Computed values

homogeneous gas reaction SiHCl3 + SiCl2 → SiHCl2SiCl3 (bond insertion) by transition-state theory with Eckart tunneling on ωB97M-V//ωB97X-D3(BJ) (remark: this method missed its lab check on rates; may be far slower at low pressure) => high-pressure-limit log₁₀(reaction efficiency per collision) at 100 °C -13.2, high-pressure-limit log₁₀(reaction efficiency per collision) at 200 °C -11.6, high-pressure-limit log₁₀(reaction efficiency per collision) at 300 °C -10.5, high-pressure-limit log₁₀(reaction efficiency per collision) at 400 °C -9.8
NH2/NH-terminated amorphous Si3N4 (4.3 NH2/nm², 4.3 NH/nm²), reaction [C5H7O2]* + Ru(PhEt)(Et-chd) → [C5H7O2]Ru(PhEt)* + Et-chd (Ru(PhEt)(Et-chd) = (1-ethyl-1,4-cyclohexadiene)(ethylbenzene)ruthenium) at a full inhibitor layer of acetylacetone (enol) (bound by Hacac + NH2* → C5H7O2* + NH3; 3.4 per nm²), less one molecule per cell,, A = 1.16 nm², P = 10 Pa by transition-state theory on HSE06-D3(BJ)//r2SCAN+rVV10 (remark: not checked against measurements; its edge-sharing tetrahedra may be unusually reactive; no saddle was found; one patch of a glass that a learned potential made; the products lie above the transition state; the slab has a lower form; with estimated vibrations) => log10 of the reactive sticking coefficient at 250 °C -21.4
bare Mo(110), reaction EtSH → C2H5S* + H* (EtSH = ethanethiol), 1.12 nm² cell, gas at 10 Pa by transition-state theory on optB88-vdW//r2SCAN+rVV10 (remark: r2SCAN+rVV10 missed its lab check on sticking probabilities; an upper limit; no saddle was found) => log10 of the reactive sticking coefficient at 250 °C 0.0
bare tungsten(110), reaction Mo(C6H6)2 → C12H11Mo* + H* (by C-H scission) at a full inhibitor layer of bis(dimethylamino)dimethylsilane (bound by SiMe2(NMe2)2 → SiC4H12N* + C2H6N*; 1.3 per nm²), A = 1.48 nm², P = 10 Pa by transition-state theory on r2SCAN+rVV10 (remark: not checked against measurements; a structure isn't fully relaxed; the inhibitors move aside, over an unknown barrier; with estimated vibrations) => log10 of the reactive sticking coefficient at 250 °C -6.8
TiN(111) + 1 ML O (next-layer N sites) + 1/3 ML H (on O), reaction O-H* + MoO2Cl2 → O-MoO2Cl* + HCl at a full inhibitor layer of trimethoxy(propyl)silane (bound by Si(nPr)(OMe)3 + H* → SiC5H13O2* + CH4O; 1.8 per nm²), less one molecule per cell,, A = 1.62 nm², P = 10 Pa by transition-state theory on optB88-vdW//r2SCAN+rVV10 (remark: not checked against measurements; from a constrained structure, not a true saddle; the products lie above the transition state; with estimated vibrations) => log10 of the reactive sticking coefficient at 400 °C -0.1
vapor-phase SiH2Cl2 addition to MoOCl4 producing Mo(SiH2ClO)Cl5 by transition-state theory with Eckart tunneling on ωB97M-V//ωB97X-D3(BJ) (remark: not checked against measurements; may be far slower at low pressure) => high-pressure-limit log₁₀(reaction efficiency per collision) at 100 °C -22.4, high-pressure-limit log₁₀(reaction efficiency per collision) at 200 °C -18.9, high-pressure-limit log₁₀(reaction efficiency per collision) at 300 °C -16.6, high-pressure-limit log₁₀(reaction efficiency per collision) at 400 °C -15.0
a-SiO2 with an OH site density of 4.1 sites/nm², reaction Ru(PhEt)(Et-chd) → Ru(PhEt)* + Et-chd (with further changes of bonds; Ru(PhEt)(Et-chd) = (1-ethyl-1,4-cyclohexadiene)(ethylbenzene)ruthenium), A = 1.45 nm², P = 10 Pa by transition-state theory on optB88-vdW//r2SCAN+rVV10 (remark: r2SCAN+rVV10 missed its lab check on sticking probabilities; a higher saddle may lie on the way; a lower path may exist; one patch of a glass that a learned potential made; other bonds change too; the products lie above the transition state; the slab has a lower form) => log10 of the reactive sticking coefficient at 250 °C -5.9
gas-phase reaction SiCl3(CH2CH2CH3) + Si(OH)3(Si(OH)3) → Si(OH)3(SiCl2(CH2CH2CH3)) + SiCl(OH)3, second reactant: a molecular model of an oxygen vacancy, which is an Si-Si bond; surface modeled: silica by transition-state theory with Eckart tunneling on ωB97M-V//ωB97X-D3(BJ) (remark: not checked against measurements; another of the model's groups binds in the highest saddle, which may lie too low) => high-pressure-limit log₁₀(reaction efficiency per collision) at 100 °C -37.8, high-pressure-limit log₁₀(reaction efficiency per collision) at 200 °C -31.6, high-pressure-limit log₁₀(reaction efficiency per collision) at 300 °C -27.5, high-pressure-limit log₁₀(reaction efficiency per collision) at 400 °C -24.6